Calculated properties

r2SCAN run on monoclinic Zr7Na2N10(40-1) surface [C2/m, #12] finished: γ_surf = 1.19 J/m²
r2SCAN+rVV10 run on cubic MgCaCs2F6(100) surface [Pm-3m, #221] finished: γ_surf = 0.47 J/m²
r2SCAN run on ScFeOs2Al2 [P-3m1], (11-22) surface finished: γ_surf = 2.21 J/m²
r2SCAN+rVV10 run on NiRhAl2 [P4/mmm], (101) surface, no spin finished: γ_surf = 2.51 J/m²